Formula & Symmetry & Method & Result & experimental value \\
\hline
Au2GaSn & Pmmn & r²SCAN & ρλ figure of merit along the worst transport axis 14.7 ×10⁻¹⁶ Ω m² & - \\
Sr2BN2Br & R-3m & r²SCAN & in-plane (ab) hole effective mass 4.2 m_e & - \\
In$_{5}$AgS$_{8}$ & C2 & r2SCAN+rVV10 & convex hull distance ΔE$_{hull}$ 64 meV per atom; cohesive energy per atom 3.60 eV atom⁻¹; volumetric mass density 4.42 g/cc & In5AgS8 (spinel, Fd-3m): density = 4.85 g/cm³ (directly measured, not X-ray) \\
CdHg$_{4}$Se$_{5}$ & P3m1 & r2SCAN+rVV10 & Hg 5d electron count per atom (filled states) 10; centre of gravity of the occupied Hg 5d states with respect to the Fermi energy -6.65 eV; Cd 4d electron count per atom (filled states) 10; centre of gravity of the occupied Cd 4d states with respect to the Fermi energy -8.32 eV; Se 4p electron count per atom (filled states) 5.0; centre of gravity of the occupied Se 4p states with respect to the Fermi energy -2.53 eV & - \\
Sn$_{2}$Pt$_{9}$Sb & P4/mmm & r²SCAN & theoretical energy gap including spin-orbit interaction 0.00 eV & - \\
V$_{3}$MnS$_{6}$ & P6$_{3}$22 & r²SCAN & E$_{form}$ -1.1 eV atom⁻¹ & - \\
AgRhTi$_{4}$ & P4/mmm & r²SCAN & E$_{form}$ -0.3 eV atom⁻¹ & - \\
PdSrP & P6$_{3}$/mmc & r²SCAN & CIELAB lightness 76; redness (a*) 2; b* value 7; metric chroma C*$_{ab}$ 7 & - \\
Zn$_{2}$BiCsCl$_{8}$ & R$\bar{3}$ & r2SCAN+rVV10 & atomic volume 27 Å3/atom & - \\
CoYBa$_{2}$O$_{5}$ & P2$_{1}$ & r2SCAN+U & largest magnetic moment from the spin density integrated over an atomic sphere 2.70 Bohr magnetons; energy change from the most favourable altermagnetic order to the most favourable competing order -60 meV per magnetic atom & - \\
CuNa$_{2}$P$_{2}$O$_{7}$ & C2/c & r²SCAN & elastic constant C$_{44}$ 39.0 GPa; elastic constant C$_{55}$ 25.9 GPa; elastic constant C$_{66}$ 25.2 GPa; elastic constant C$_{15}$ 10.1 GPa; elastic constant C$_{25}$ -2.6 GPa; elastic constant C$_{35}$ 21.9 GPa & - \\
AuAg$_{2}$AsSe$_{4}$ & I$\bar{4}$ & r2SCAN+rVV10 & Ag 4d electron count per atom (filled states) 9.8; centre of gravity of the occupied Ag 4d states with respect to the Fermi energy -3.82 eV; Au 5d electron count per atom (filled states) 9.6; centre of gravity of the occupied Au 5d states with respect to the Fermi energy -3.68 eV; As 4s electron count per atom (filled states) 1.6; centre of gravity of the occupied As 4s states with respect to the Fermi energy -12.74 eV & - \\